{"formula": "NiSi", "sg": "Pnma", "case": "Zr on Si's site", "xc": "GGA-PBEsol", "remark": "not checked against measurements", "formation energy relative to the most stable Zr site in the extreme Ni-rich limit, where a native defect has zero formation energy [eV]": 0.00, "formation energy relative to the most stable Zr site in the extreme Si-rich limit, where a native defect has zero formation energy [eV]": 1.42, "formation energy relative to the most stable Zr site, at the midpoint of the chemical potential range [eV]": 0.00}
{"formula": "Ru(0001) (bare) against a-Si₃N₄ terminated by NH₂ at 4.3 per nm² and NH at 4.3 per nm²", "case": "initial uptake of tricarbonyl(2,3-dimethylbutadiene)ruthenium after the inhibitor butanal (100 Pa; a full layer wherever it stays), under 10 Pa of precursor", "xc": "transition-state theory on optB88-vdW//r²SCAN+rVV10 (no better than guessing on published processes)", "remark": "r2SCAN+rVV10 missed its lab check on sticking probabilities; first steps on ideal surfaces, not a film's selectivity; one patch of a glass that a learned potential made; the slab has a lower form; this approach missed its lab check on selectivity; uptake on Ru(0001) may be too high", "orders of magnitude by which uptake on Ru(0001) is faster than on Si₃N₄ at 150 °C": 0.4, "orders of magnitude by which uptake on Ru(0001) is faster than on Si₃N₄ at 250 °C": -0.2}
{"formula": "elementary step CH₂CHCHC* → CHCHCHC* + H* at the Al/Sc-terminated (111) surface of Al₃Sc", "xc": "r²SCAN+rVV10//rev-vdW-DF2", "remark": "not checked against measurements", "surface reaction energy ΔE, each adsorbate in its own cell [eV]": -0.37}
{"formula": "amorphous Si₃N₄, surface groups: 4.3 NH₂/nm² + 4.3 NH/nm²", "case": "reaction [C6H4N3]* + Mo(CO)6 → [C6H4N3]Mo(CO)5* + CO at a full inhibitor layer of benzotriazole (bound by benzotriazole + NH2* → C6H4N3* + NH3; 3.4 per nm²), less one molecule per cell,, 1.16 nm² surface unit cell", "xc": "ωB97M-V//r²SCAN+rVV10", "remark": "not checked against measurements; its edge-sharing tetrahedra may be unusually reactive; one patch of a glass that a learned potential made; the slab has a lower form", "energy of the adsorbed products relative to the separated reactants [eV]": 0.14}
{"formula": "crystalline SiO₂ in the α-cristobalite form, (101) face, with 4.9 F atoms/nm²", "case": "ligand transfer F* + NbCl5 → Cl* + NbFCl4, which hands Cl to a top Si atom (originally bonded to 3 O and 1 F), surface unit cell of 1.63 nm²", "xc": "r²SCAN+rVV10", "remark": "not checked against measurements", "E_ads of the reactant prior to reaction (more negative = stronger binding) [eV]": -0.48, "ΔE (separated reactants → separated products) [eV]": 0.29, "ΔE_rxn (separated reactants → adsorbed products, before desorption) [eV]": -0.17, "desorption energy (E_des) of the gas-phase product [eV]": 0.46}
{"formula": "p(2×1)-O/Mo(110) (0.5 ML, threefold hollow)", "case": "W atom (in F5W; bonded to 5 F, and to 2 O of the surface) of the adsorbed product of the step WF6 → WF5* + F*, areal coverage of 0.89 per square nanometer", "xc": "r²SCAN ΔSCF on r²SCAN+rVV10 geometries", "remark": "not checked against measurements; the product may have lower forms; less sure for a transition metal in a compound", "work-function-corrected W 4f7/2 binding energy shift vs. W with 6 bonded F neighbours in WF₆ vapour (Φ of the adsorbate-free surface added) [eV]": -6.48, "initial-state W 4f7/2 binding energy shift (vs. W bound to 6 F in gaseous WF₆, work function of the adsorbate-free surface added) [eV]": -2.06, "screening contribution ΔE_scr to the W 4f7/2 XPS shift from W with 6 F nearest neighbours in WF₆ vapour, after adding the surface's pre-adsorption work function [eV]": -4.42}
{"formula": "amorphous 4:1:1 indium-gallium-zinc oxide", "case": "In atom (neighbours O at 2.12, 2.14, 2.15, 2.19 and 2.21 Å; H at 1.95 Å; nearest metal Ga at 3.09 Å; 1.95 Å from the defect) at an O vacancy holding one H (charge +1; as H on metal; the missing O was bonded to 3 In and 1 Ga; nearest metals In at 2.2 Å, In at 2.3 Å, Zn at 2.8 Å, In at 2.8 Å and Ga at 3.3 Å)", "xc": "HSE06 on r²SCAN geometries", "remark": "such values missed their lab check, which had only other elements; a learned potential made the glass", "¹¹⁵In quadrupole coupling C_Q (eQV_zz/h) [MHz]": 70, "quadrupolar asymmetry": 0.58}
{"formula": "substitutional V on the W site next to a vacancy of Se in a freestanding 2H-WSe₂ monolayer", "xc": "HSE", "remark": "such values missed their lab check", "(1+/0) donor level above the valence band [eV]": -0.14, "(1+/0) donor level below the conduction band [eV]": 2.22, "(+1/0) charge transition level relative to the vacuum level [eV]": -5.62, "(0/1−) acceptor level above the valence band [eV]": 0.66, "(0/1−) acceptor level below the conduction band [eV]": 1.42, "(0/-1) charge transition level relative to the vacuum level [eV]": -4.82}